Calculated properties

WC-type CrC (P-6m2) by DFT (PBE) → cell volume per atom 8.3 Å3/atom
cubic perovskite BaTiO₃, +1.5% biaxial strain in the (110) plane by PW91 → calculated electronic band gap 1.71 eV; vs experiment: unstrained BaTiO3 (Pm-3m): band gap = 3.41 eV (thermal gap from high-temperature equilibrium conductivity (above 600 C), conductivity minimum vs PO2)
orthorhombic CsCdI₂Br (Pmmm), +1.2% uniaxial strain along [010] by DFT (LDA) → cell volume per atom 36.6 Å3/atom
tetragonal Mn₅Pt₃Ni₂ (P4/mmm) by PET-OMat-S (machine-learned potential) → elastic tensor component C44 92.91 GPa, ν_VRH 0.318, longitudinal acoustic velocity (polycrystalline average) 4.429 km s⁻¹, transverse wave speed cT in a polycrystalline solid 2.289 km s⁻¹, Debye temperature from elastic wave velocities 317.3 K
hexagonal perovskite CsMgCl₃, -4.5% biaxial strain in the (0001) plane by PET-OMAD-S (machine-learned potential) → softest optical mode frequency at q = 0 (negative if unstable) 35.01 cm⁻¹
orthorhombic TiW (Pmmn) by PET-MAD-S 1.6 (machine-learned potential) → cell volume per atom 16.4 Å3/atom
Pt4Au3Ag2Sn3 (P-3m1) by DFT (PBEsol) → density of states within about 0.4 eV of the Fermi energy 0.404 states/eV per atom
hexagonal VSiC₂ (P6₃mc), on the lattice of WSiC2 by DFT (LDA) → calculated electronic band gap 0.00 eV
monoclinic HgAlGaS₄ (P2), +4.5% shear strain between [010] and [100] by DFT (PBEsol) → average nearest-neighbor distance ⟨dNN⟩ 2.305 Å, minimum first-shell coordination distance d_min of Hg 2.528 Å, longest center-to-vertex distance in the Hg coordination polyhedron 2.555 Å
cubic KNbO₃ (Pm3̄m), +1.5% biaxial strain in the (001) plane by DFT (PBEsol) → strain-induced change in total energy 7.880 meV atom⁻¹, average in-plane stress (tensile positive) 6.423 GPa
orthorhombic MnFeSeTe (Pmm2) by rev-vdW-DF2 → calculated electronic band gap 0.00 eV
orthorhombic TiWO₅ (Amm2), +3.6% biaxial strain in the (001) plane, other dimensions held by DFT (PBEsol) (remark: doubtful: the average over energy may be far from the value at the Fermi level itself, and can even change the other way) → density of states within about 0.2 eV of the Fermi energy 0.083 states/eV per atom